DFT results

Calculations on the (11-23) twin boundary in corundum Al2O3 with HSE06 hybrid DFT (remark: from thin grains and few k-points, so it can be tenths of an eV off; the two grains' band edges are offset, which narrows the gap) yield a theoretical band gap of 7.03 eV, a highest occupied level relative to the bulk valence band maximum of 0.73 eV and a lowest empty level relative to the bulk conduction band minimum of -0.19 eV.
With r2SCAN+rVV10, we obtain for the band of the Si-H stretch of SiH bonded to three Ge (one mode per cell) at the reacting site before the step Si-H* + SiMe3(NMe2) → Si-SiMe3* + HNMe2 on Si0.5Ge0.5(100)-(2×1), with one H on each dimer atom (1.2 nm² cell) (remark: one random arrangement of the alloy) a mean length of the stretching bonds of 1.492 Å and a Cartesian force constant between the bond's two atoms (along the bond) of 16.3 eV/Å².
Calculations on the reaction Co(iPr-amd)2* → Co(CH3CH(CH2)NC(CH3)NCH(CH3)CH3)(iPr-amd)* + H* on Co(0001) (iPr-amd: N,N'-diisopropylacetamidinate) with harmonic transition-state theory on RPBE//rev-vdW-DF2 (remark: may be bound too weakly, as this method favours another spin) yield a log10 of the backward rate constant in s⁻¹ (300 °C, per site at unit coverages) of 1.0 and a log10 of the reaction probability per collision from the gas (300 °C) of -34.4.
With ωB97M-V//PBE0-D3(BJ), we obtain for the gas-phase reaction SnPhCl3 → SnCl3 + Ph (remark: not checked against measurements) a bond dissociation enthalpy at 298 K of 320.2 kJ/mol, a Gibbs energy of reaction at 298 K and 1 bar of 267 kJ/mol, a Gibbs energy of reaction at 500 K and 1 bar of 229 kJ/mol and a Gibbs energy of reaction at 700 K and 1 bar of 192 kJ/mol.
With B2GP-PLYP-D3(BJ)//ωB97X-D3(BJ), we obtain for the gas-phase dissociative electron attachment e⁻ + BMe(NEtMe) → BMe + NEtMe⁻ (remark: not checked against measurements) a thermochemical threshold energy at 0 K of 3.62 eV.
With HSE06 on r2SCAN+rVV10 geometries, we obtain for t-phase HfO2 (P42/nmc) with 3.12% Ba (cation-site basis) and 1.56% compensating O vacancies (O-site basis) (epitaxially strained to the (111) plane of the polar phase at 0% biaxial strain, in its own lowest-energy orientation, single Hf31BaO63 SQS) (remark: not checked against measurements; the tetragonal cell is distorted, and is tetragonal only on average) a theoretical band gap (counting any defect levels) of 6.0 eV.
With DD-RSH-CAM, we obtain for Sn on the Ge site (Sn_Ge) in cristobalite-like GeSe2 (#122) a transition level above valence band (0/-2) of 2.49 eV and a transition level below conduction band (0/-2) of 0.38 eV.
Calculations on gaseous POCl3 (name: phosphoryl chloride) with B2GP-PLYP-D3(BJ)//ωB97X-D3(BJ) (remark: not checked against measurements) yield a vertical ionization energy of 11.92 eV, an adiabatic ionization energy of 11.11 eV, an adiabatic electron affinity of 1.65 eV and an anion vertical detachment energy of 3.49 eV.